With HSE, we obtain for Nb2WMo [Fm-3m] a minimum optical phonon frequency ω$_{min}$ at the Γ point (imaginary modes negative) of 183.5 cm⁻¹.